crystal, space group, case, functional, "near-Fermi-level density of states (DOS, window half-width ≈ 0.4 eV) [states/eV per atom]"
Nb3WS8, Cm, -, HISS+SOC, 0.450
AlB2-type hafnium diboride, #191, "Hf-site Zr (Zr_Hf), 1 in 8", HSE06 hybrid DFT, 0.087
Hf2N6Ti3Zr, #156, -, r2SCAN meta-GGA, 0.307
Al6Cu6Ti, #12, "neutral Cu vacancy defect (Vac_Cu) (site 1 of 2), 26-atom cell", MS1, 0.339
MgScAu4Al2, R-3m, -, WC, 0.389
ZrSc3N4, Pm-3m, "neutral N vacancy (next to 4 Sc and 2 Zr), 32-atom cell", rev-vdW-DF2, 0.168
Ca6IrSr2, #225, "Ca-site Zr (Zr_Ca), 1 in 24", DFT (PBEsol), 0.948
BrISc, #11, "Br-site S (S_Br), 1 in 8", r2SCAN+D3(BJ)+SOC, 0.676